First-principles data

1. Al,Ti-codoped t-HfO2 (P42/nmc) with 12.5% Al and 6.25% Ti on the cation sublattice and 3.12% of O sites vacant for charge compensation, 0 GPa, Hf26Al4Ti2O62 quasirandom supercell, single configuration: DFT-r2SCAN (remark: not checked against measurements; the tetragonal cell is distorted, and is tetragonal only on average) mean optical permittivity 4.56
2. polar o-ZrO2 co-doped on the cation sublattice with Mg (3.12%) and Mo (3.12%), 0 GPa, Zr30MgMoO64 quasirandom supercell, single configuration: DFT (LDA) (remark: not checked against measurements) mean optical permittivity 5.61
3. Y-doped, O-deficient tetragonal Hf0.5Zr0.5O2 (P42/nmc) with Y on 12.5% of cation sites and compensating vacancies on 3.12% of O sites, 0 GPa, Hf14Zr14Y4O62 quasirandom supercell, single configuration: DFT-r2SCAN (remark: not checked against measurements; the tetragonal cell is distorted, and is tetragonal only on average) mean optical permittivity 4.76
4. monoclinic P21/c ZrO2 co-doped with Sc (3.12%) and V (3.12%) on the cation sublattice, 0 GPa, Zr30ScVO64 quasirandom supercell, single configuration: DFT-HSE06 (remark: not checked against measurements) mean optical permittivity 4.56
5. tetragonal (P42/nmc) HfO2 with Gd on 6.25% of the cation sites and compensating vacancies on 1.56% of the O sites, clamped to the polar phase's (111) plane at +2% biaxial strain, in its own lowest orientation, one quasi-random Hf30Gd2O63 cell: DFT-PBEsol (remark: not checked against measurements; the tetragonal cell is distorted, and is tetragonal only on average) mean optical permittivity 5.05
6. polar o-ZrO2 co-doped on the cation sublattice with Gd (6.25%) and Ta (6.25%), 0 GPa, Zr28Gd2Ta2O64 quasirandom supercell, single configuration: DFT-r2SCAN (remark: not checked against measurements) mean optical permittivity 5.03
7. Pca2₁ Hf0.75Zr0.25O2 with 6.25% Sr on cation sites, compensated by vacancies on 3.12% of O sites, 0 GPa, Hf23Zr7Sr2O62 quasirandom supercell, single configuration: DFT-r2SCAN (remark: not checked against measurements) mean optical permittivity 4.67
8. monoclinic P21/c ZrO2 co-doped with La (6.25%) and V (6.25%) on the cation sublattice, 0 GPa, Zr28La2V2O64 quasirandom supercell, single configuration: DFT-PBEsol (remark: not checked against measurements) mean optical permittivity 5.48
9. Sm-doped, O-deficient tetragonal Hf0.5Zr0.5O2 (P42/nmc) with Sm on 6.25% of cation sites and compensating vacancies on 1.56% of O sites, 0 GPa, Hf15Zr15Sm2O63 quasirandom supercell, single configuration: DFT-PBEsol (remark: not checked against measurements; the tetragonal cell is distorted, and is tetragonal only on average) mean optical permittivity 5.30
10. polar Pca2₁ phase of HfO2 with 3.12 cat.% Ce, 0 GPa, Hf31CeO64 quasirandom supercell, single configuration: DFT-r2SCAN (remark: not checked against measurements) mean optical permittivity 4.78
11. polar orthorhombic (Pca21) ZrO2 with La on 3.12% of the cation sites and F on 1.56% of the anion sites, stress-free, one quasi-random Zr31LaO63F cell: DFT-HSE06 (remark: not checked against measurements) mean optical permittivity 4.64
12. monoclinic (P21/c) ZrO2 with Al on 6.25% and Ce on 3.12% of cation sites and compensating vacancies on 1.56% of O sites, 0 GPa, Zr29Al2CeO63 quasirandom supercell, single configuration: DFT-HSE06 (remark: not checked against measurements) mean optical permittivity 4.47
13. ZrO2 in the tetragonal P42/nmc phase with 6.25% germanium substitution on the cation sublattice, +1% biaxial strain relative to the polar phase's (111) plane, lowest-energy orientation for this phase, one Zr30Ge2O64 SQS cell: DFT (LDA) (remark: not checked against measurements) mean optical permittivity 5.49
14. tetragonal (P42/nmc) Hf0.5Zr0.5O2 with Sb on 12.5% of the cation sites and compensating vacancies on 3.12% of the O sites, stress-free, one quasi-random Hf14Zr14Sb4O62 cell: r2SCAN+rVV10 (remark: not checked against measurements; the tetragonal cell is distorted, and is tetragonal only on average) mean optical permittivity 5.10
15. O-deficient, Sm-doped monoclinic Hf0.5Zr0.5O2 (P21/c), 18.8% of cation sites holding Sm and 4.69% of O sites empty for charge neutrality, 0 GPa, Hf13Zr13Sm6O61 quasirandom supercell, single configuration: DFT-r2SCAN (remark: not checked against measurements) mean optical permittivity 4.54
16. monoclinic (P21/c) Hf0.5Zr0.5O2 with La on 6.25% and Si on 3.12% of cation sites and compensating vacancies on 1.56% of O sites, 0 GPa, Zr15Hf14La2SiO63 quasirandom supercell, single configuration: DFT (LDA) (remark: not checked against measurements) mean optical permittivity 5.04